Simulation summary

Calculations on an In atom (bonded to 5 O; 3.46 Å from the defect) at interstitial H (charge -1; as H on metal; nearest metals Ga at 1.6 Å, Zn at 2.7 Å, Ga at 3.1 Å, Ga at 3.2 Å and Zn at 3.3 Å) in a-In–Ga–Zn–O with cation ratio In:Ga:Zn = 1:4:1 with LAK on r²SCAN geometries (remark: such values missed their lab check, which had only other elements; a learned potential made the glass; usually not the lowest form at this charge) yield a ¹¹⁵In nuclear quadrupole coupling constant (C_Q) of -250 MHz. Calculations on the ($\mathrm{V_{Sb}}$–$\mathrm{H_{i}}$) defect complex in zinc-blende GaSb (space group No. 216) (charge +2, atom: Sb with 4 Ga at 2.61 to 2.69 Å, 4.4 Å from the defect) with PBEsol ΔSCF on r²SCAN geometries (remark: such values missed their lab check, which had only other elements; one k-point can split like atoms by about 0.3 eV) yield a Sb 3d binding energy shift with respect to the pristine bulk of 0.44 eV. Calculations on B1-phase Al$_{0.75}$Sc$_{0.25}$N with Mg occupying 8.33% and Si occupying 8.33% of cation sites (stress-free, one quasi-random Al28Sc12Si4Mg4N48 cell) with r²SCAN+rVV10 (remark: the same calculation in HSE06 missed its lab check) yield a calculated band-gap energy (counting any defect levels) of 2.10 eV. With DD-PBE0 on HSE06 geometries, we obtain for the $\mathrm{Pt_{Zr}}$ defect in monoclinic ZrO$_{2}$ (space group No. 14) (charge -3, spin 1/2, about C1 symmetry) (remark: this charge is never the stable one) a total oxygen spin population of 0.30 electrons, a total platinum spin population of 0.63 electrons and a total zirconium spin population of 0.07 electrons. Calculations on CdTe (F-43m) with Li on 1.56% of the Cd sites (2.3×10²⁰ cm⁻³) (periodic array of neutral dopants, at the undoped r2SCAN+rVV10 lattice, no spin-orbit coupling) with LAK on r²SCAN geometries (remark: the same calculation in HSE06 missed its lab check) yield a shift of the absorption onset to higher energy on adding as many holes to the rigid bands of the undoped host of 0.164 eV, a rigid-band optical mass of the undoped host at the same hole density of 0.604 m0 and an unscreened plasma energy of the undoped host in the rigid-band approximation at the same hole concentration of 0.718 eV. Calculations on an Al atom (bonded to 1 O at 1.82 Å, 1 C at 2.04 Å and 2 Al at 2.49 to 2.52 Å; 1.2 Å from the defect's centre; 1.2 Å into the amorphous Al2O3 from the interface at the C face (000-1) of 4H-SiC) at an O vacancy (charge -2; 1.8 Å into the amorphous Al2O3 from the interface at the C face (000-1) of 4H-SiC) in a stack of Al2O3 on 4H-SiC(0001) with HSE06 ΔSCF (remark: atoms' shifts narrowly missed their lab check; one small model of the interface; the frozen core made Al's shifts 12% off in test molecules) yield an Al 2p XPS peak shift toward higher binding energy from the average position inside the amorphous Al$_{2}$O$_{3}$ before the defect is introduced of -4.14 eV. With r²SCAN+rVV10//rev-vdW-DF2, we obtain for adsorbed atomic H on Si-terminated, (112)-oriented tetragonal WSi$_{2}$ predosed with Cl to a coverage of 8.0 × 10¹⁴ atoms/cm² (1.24 nm² cell) (remark: the same calculation in rev-vdW-DF2 missed its lab check on clean surfaces; the surface itself rearranges; the layer rearranges into a lower form than its reference; may include a further rebuilding of the surface) a formation energy with H$_{2}$(g) as the reference state of 0.00 eV and an E$_{ads}$ − E$_{ads}$(clean surface), positive if weaker of 0.68 eV. Calculations on SnO$_{2}$ (P42/mnm) doped on the O site at an atomic ratio I/(I+O) of 3.12% (1.7×10²¹ cm⁻³) (periodic array of neutral dopants, at the undoped r2SCAN lattice, site symmetry m, no spin-orbit coupling) with TASK on r²SCAN geometries (remark: not checked against measurements; the host is distorted throughout the cell; another form is close in energy, and other methods may prefer it) yield a shift of the lowest VBM sublevel (doped − undoped) of -0.220 eV, a spectral weight of the lowest VBM-derived level of 66 %, a doping-induced shift of the second-lowest sublevel of the split valence band edge of 0.370 eV and a weight of the second-lowest split VBM level in the spectral function of 13 %. With rev-vdW-DF2, we obtain for an ordered monolayer of the aminosilane C10H17NSi (O-H* + R-SiMe2(NMe2) → O-SiMe2R* + HNMe2, R = phenyl) on hydroxylated monoclinic HfO$_{2}$($\bar{1}$11) with terminal and bridging OH densities of 2.3 and 2.3 nm⁻² respectively (2.29 molecules per nm², 1 per cell) (remark: not checked against measurements) a per-molecule reaction energy ΔE$_{r}$ (from the uncoated surface and gaseous reactant, ΔE$_{r}$ < 0 favorable) of -1.17 eV and an area-normalised energy of reaction between the uncoated substrate and the vapour (negative when exothermic) of -2.7 eV/nm². With PBEsol on r²SCAN geometries, we obtain for the $\mathrm{La_{Ti}}$ defect in RuTi (space group No. 221) (rich limits set by the pure elements or spontaneous vacancies, ignoring other compounds) (remark: not checked against measurements) a dissolution energy of La from bulk La (Ru-rich) of 2.13 eV and a dissolution energy of La from bulk La (Ti-rich) of 3.64 eV. Calculations on outward diffusion of F at the Si/Ti-terminated C54-TiSi$_{2}$(131) surface (axes a < b < c, the most weakly bound atom of an adsorbed layer of 5.4 F atoms/nm² (4 per cell), with the others left on the surface, from its most stable site up to 2.15 Å deep to that on the surface) with rev-vdW-DF2 (remark: not checked against measurements; the saddle leads to a state with a displaced host atom) yield an overall energy barrier without zero-point correction of 0.20 eV, a zero-point energy (ZPE) contribution to the activation barrier of -0.01 eV and a frequency prefactor evaluated at 300 °C of 4.5e+12 s⁻¹. With r²SCAN-D4/SMD//B3LYP-D4 with 12 explicit outer waters, we obtain for the aqueous-phase ligand exchange [Ce(C$_{3}$H$_{2}$O$_{4}$)(H$_{2}$O)$_{8}$]⁺ + C$_{3}$H$_{2}$O$_{4}$²⁻ → [Ce(C$_{3}$H$_{2}$O$_{4}$)$_{2}$(H$_{2}$O)$_{4}$]⁻ + 4 H$_{2}$O (ligand, in any protonation state: malonate) (remark: the same calculation in ωB97M-V/SMD missed its lab check; the method's mean absolute error on like measurements is 2.9 log units; Ce's f orbital was held fixed, which can move it by several kJ/mol) a log₁₀ K$_{bind}$ (25 °C) of 4.7. Calculations on the aqueous cleavage of the Si-H bond of Si(OSiH3)2(SiH3)-H (a cluster model of silicon's native oxide) by water (helped by NH3) (3 further explicit waters, etchant at 1 mol/L, associative path) with ωB97M-V/SMD//B3LYP-D4 (remark: this method missed its lab check; the change with temperature is unreliable) yield an overall free-energy barrier ΔG‡ (80 °C, largest climb from the reactants or any earlier minimum) of 75.5 kJ mol⁻¹ and a log10 of the Eyring rate constant per bond (s⁻¹) at 80 °C and 1 M etchant of 1.7. With RPBE on r²SCAN geometries, we obtain for vacancy-assisted yttrium migration in MoP (space group No. 187) (on Mo's site, paired with a vacancy of Mo, rich limits set by the pure elements or spontaneous vacancies, ignoring other compounds) (remark: the same calculation in r2SCAN missed its lab check; a structure wasn't relaxed in its final electronic state; diffusion in real samples may be far faster) an E$_{a}$ for diffusion, equilibrium c$_{v}$, Mo-rich of 5.65 eV and an E$_{a}$ for diffusion, equilibrium c$_{v}$, P-rich of 4.40 eV. With HSE06, we obtain for the $\mathrm{Li_{i}}$ defect in Al$_{7}$BN$_{8}$ (space group No. 8) (an ordered alloy) (remark: a lower state may be missing; the carriers may be the host's own; the host's gap may be too narrow; this method missed its lab check) a donor level (+1/0) above E$_{v}$ of 3.88 eV and a donor level (+1/0) below E$_{c}$ of 1.17 eV. Calculations on an F atom (bonded to C; F-C 1.33 Å; one of 3 alike) of intact adsorbed hexafluoroacetylacetone (enol) on bare β-Ga2O3(010) (coverage 0.73 per nm²) with r²SCAN+rVV10 (remark: the surface is metastable, as it has a lower form; at best metastable, as a reacted form is lower; a bond of the surface opens) yield a height z (z = 0 at the top heavy atom of the adsorbate-free surface) of 3.8 angstrom.